Computed values

formula	symmetry	system	theory	remark	formation enthalpy [eV]
YPtGa3	I-4m2	neutral Pt vacancy, 25-atom cell, from the pure elements	PET-MAD-S 1.6 (machine-learned potential)	-	1.9
silver tantalate	#167	neutral Ta vacancy (VTa), 40-atom cell, from the pure elements	PBEsol	-	12.7
TaWC	#156	neutral C vacancy (VC), 27-atom cell, from the pure elements	PET-OMAD-S (machine-learned potential)	-	1.9
Sr2Sc2CAs2	P-6m2	neutral C vacancy, 28-atom cell, from the pure elements	PET-MAD-S 1.6 (machine-learned potential)	-	0.0
GaAl₂PAs₂	#8	neutral Cu interstitial defect (Cuᵢ), 36-atom cell, from the pure elements	r2SCAN	-	2.2
Si₂CGe	#156	neutral C antisite on the Si site (CSi) (3-fold site), 36-atom cell, from the pure elements	LDA	-	4.8
rock-salt zinc oxide	-	neutral H interstitial defect (Hᵢ), 32-atom cell, Zn-rich	AM05	doubtful: it includes the strain energy of another functional's geometry	1.6
CaZnO₂	#156	neutral Zn self-interstitial (Znᵢ), 36-atom cell, from the pure elements	r2SCAN	doubtful: it includes the strain energy of another functional's geometry	0.4
BiSb3S2Te4	Cm	neutral S-on-Te antisite (site 3 of 4), 30-atom cell, from the pure elements	PBE+D3(BJ)	-	-0.3
BiSb3SeTe5	Cm	neutral Te-on-Sb antisite (site 2 of 3), 30-atom cell, from the pure elements	WC	doubtful: it includes the strain energy of another functional's geometry	0.8
WMoS₂Te₂	#187	neutral S antisite on the W site (SW), 24-atom cell, from the pure elements	MACE-MPA-0 (machine-learned potential)	doubtful: it includes the strain energy of another functional's geometry	4.0
SrMgSe₂	#166	neutral Se vacancy (VSe), under -1.5% of biaxial strain in the (0001) plane ({111} on the underlying cubic axes), 28-atom cell, from the pure elements	LDA	doubtful: it includes the strain energy of another functional's geometry	4.4